Calculated properties

HSE06 on r2SCAN+rVV10 geometries gives polar orthorhombic (Pca21) Hf0.5Zr0.5O2 with Sb on 18.8% of the cation sites and compensating vacancies on 4.69% of the O sites (stress-free, one quasi-random Hf13Zr13Sb6O61 cell, lowest unconstrained path found for polarization reversal in 32 formula units) a computed band gap (at the transition state) of 3.48 eV.
B3LYP-D4/C-PCM with no outer waters predicts that aqueous [Ni(C7H5O2)(H2O)5]⁺ (octahedral, triplet, ligand bound by 1 carboxyl O; ligand, in any protonation state: benzoate) has a maximum harmonic vibrational wavenumber of 3825 1/cm.
rev-vdW-DF2 predicts that an ordered monolayer of the phosphonic acid C12H11O3P (R-PO(OH)2 → RPO3H* + ½ H2, R = biphenyl-4-yl) on clean tungsten (110) surface (remark: not checked against measurements; a small difference, which magnifies errors) has a differential reaction energy per molecule from 3.54 to 4.04 molecules/nm² (negative = favorable) of -3.5 eV and a differential reaction energy per molecule from 4.04 to 4.72 molecules/nm² (negative = favorable) of -5.1 eV.
transition-state theory with Eckart tunneling on ωB97M-V//ωB97X-D3(BJ) gives the gas-phase reaction Si(CH3)3(NHSi(CH3)3) + SiH(NH2)3 → SiH(CH3)3 + Si(CH3)3(NHSi(NH2)3) (second reactant: a molecular model of a hydride on nitride; surface modeled: silicon nitride) (remark: not checked against measurements) a log10 of the bimolecular rate constant in cm³/(molecule·s) at 100 °C (high-pressure limit) of -36.3, a log10 of the bimolecular rate constant in cm³/(molecule·s) at 200 °C (high-pressure limit) of -32.3, a log10 of the bimolecular rate constant in cm³/(molecule·s) at 300 °C (high-pressure limit) of -29.7 and a log10 of the bimolecular rate constant in cm³/(molecule·s) at 400 °C (high-pressure limit) of -27.9.